## SrCa3Ge4 [Cm], +2% uniaxial strain along [100], other dimensions held
r²SCAN results
mean nearest-neighbor separation: 2.875 Å
minimum first-shell distance around Ge: 2.585 Å
maximum distance from Ge to its first-shell neighbors: 2.614 Å

## Cd3SSeTe [Cm, no. 8]
LDA results
average volume per atom: 28.3 Å^3/atom

## Ti3Cu2NiGaAl2 [Amm2]
BLYP results
density of states within about 0.2 eV of the Fermi energy: 0.673 states/eV per atom

## ZrTaSn2S4Se4 [C2/m]
LDA results
density of states within about 0.4 eV of the Fermi energy: 0.248 states/eV per atom

## Ti2HfPb3O9 [P4mm, no. 99]
r²SCAN results
m_h* (harmonic average over directions): 0.543 mₑ

## Ni2Ge [P-62m]
optB88-vdW results
formation enthalpy: -0.26 eV per atom
experiment: Ni2Ge (Pnma): formation enthalpy -111 kJ/mol

## InAl4P3As2 [Imm2]
SevenNet-l3i5 (machine-learned potential) results
incompressibility: 71 GPa

## SnPtMgLi [F-43m, no. 216]
HSE06 results
formation enthalpy: -0.77 eV per atom

## VTiZr4Hf2N4 [Imm2, no. 44]
AM05 results
density of states within about 0.4 eV of the Fermi energy: 0.527 states/eV per atom

## Zn3PbSSe3 [Pmm2, no. 25]
r²SCAN results
average volume per atom: 25.2 Å^3/atom

## RhAuO2 [P63/mmc, no. 194]
M05-2X results
calculated smallest valence-to-conduction band gap at the same k-point: 5.954 eV

## BiTl3Te4 [I4/mmm, no. 139]
LDA results
remark: without LO-TO splitting
ω_max(Γ): 104 cm-1

## Mg4Hg2Se2TeS3 [C2]
PBEsol results
remark: without LO-TO splitting
ω_max(Γ): 332 cm-1

## Ta3VCN3 [P3m1, no. 156], at the lattice parameters of VW3CN3
r²SCAN results
resistivity ρ at 300 K: 27.1 μΩ·cm

## YAl3N4 [I-42m]
PBEsol results
remark: without LO-TO splitting
ω_max(Γ): 677 cm-1

## Tl2O2ClI [Pmm2]
HSE06+D3(BJ) results
calculated VBM–CBM gap: 0.57 eV

## MgFr2Te2 [Ibam, no. 72]
PET-MAD-S 1.6 (machine-learned potential) results
average volume per atom: 46.5 Å^3/atom

## GaSbO4 [C2/m, no. 12]
PBEsol results
remark: doubtful
m_h* (harmonic average over directions): 5.223 mₑ

## Al2Os2LuB [P4/mmm, no. 123]
r²SCAN results
density of states within about 0.2 eV of the Fermi energy: 0.330 states/eV per atom
Hill-averaged shear modulus G_H: 99.39 GPa
isotropic Young's modulus in the Voigt–Reuss–Hill (VRH) scheme: 250.7 GPa
elastic modulus C11: 427.0 GPa
elastic modulus C12: 96.06 GPa
elastic modulus C13: 68.01 GPa

## TaPb2O4 [I4/mmm, no. 139], P = 2 GPa
PBEsol results
density of states within about 0.2 eV of the Fermi energy: 0.370 states/eV per atom

## Rh4TiHf3As4 [P-43m, no. 215]
HSE06 results
formation enthalpy: -1.20 eV per atom

## Tl2KNaBr4 [Cmmm, no. 65]
MACE-MPA-0 (machine-learned potential) results
Hill-averaged shear modulus G_H: 6.77 GPa
isotropic Young's modulus in the Voigt–Reuss–Hill (VRH) scheme: 18.05 GPa
maximum zone-centre phonon frequency ω_max of the modelled cell: 117.7 cm-1
excess enthalpy over a mechanical mixture of Cmmm NaTl3Br4 and Cmmm NaK3Br4: -2.699 meV per atom
Poisson's ratio ν_H in the Hill approximation: 0.334
isotropic aggregate V_P: 2.451 km s⁻¹

## Mn3Hg3Se4Te2 [P3m1, no. 156]
PBEsol results
remark: not the ground state
formation enthalpy: -0.11 eV per atom

## SnAlNb6 [Pm-3, no. 200]
r²SCAN results
theoretical density: 8.094 g/cc
mean nearest-neighbor separation: 2.630 Å
lattice parameter a: 5.245 Å
mean Al-site bond distance (CN = 12): 2.911 Å